Calculated properties

compound & symmetry & system & method & shortest hydrogen-rhenium distance [angstrom] & distance between the H atom and the closest Re site of the perfect lattice [angstrom] \\
\hline
Re & #194 & interstitial hydrogen atom, most stable site, H next to 6 Re & r2SCAN & 1.99 & 1.95 \\